Calculated properties

Within PBEsol, the point defect Rh_Pt in Fr2PtH2 (I4/mmm, No. 139) (1 in 5) is found to have a substitution energy of 2.26 eV.

Within BEEF-vdW, the point defect As_Si (3-fold site) in Hf2Ni2Si3 (P21/m, No. 11) (1 in 12) (remark: doubtful: it includes the strain energy of another functional's geometry) is found to have a substitution energy of 0.96 eV.

Within SevenNet-l3i5+D3(BJ) (machine-learned potential), the point defect Bi_Sb in In3AlP3Sb (Pm, No. 6) (1 in 4) is found to have a substitution energy of 0.67 eV.

Within r2SCAN+rVV10, S substituting for O (2-fold site) in NaCdVO4 (Cmcm) (1 in 16) (remark: doubtful: it includes the strain energy of another functional's geometry) is found to have a substitution energy of 2.44 eV.

Within HSE06, the point defect Sb_P (next to 3 Mo and 3 Ta) in TaNbMo4P6 (P-6m2, No. 187) (1 in 18) is found to have a substitution energy of 2.79 eV.

The point defect Al_Ni in Ni2Si3 (P63/mmc, No. 194) (1 in 12) was studied in OFR2 (remark: doubtful: it includes the strain energy of another functional's geometry), where its substitution energy equals 1.85 eV.

Within PBEsol, the point defect Si_Sn in NpIrSn (P-62m, No. 189) (1 in 9) is found to have a substitution energy of -0.48 eV.

Within r2SCAN, the point defect Ni_Pd in LaPd2Al3 (P6/mmm, No. 191) (1 in 12) is found to have a substitution energy of 0.91 eV.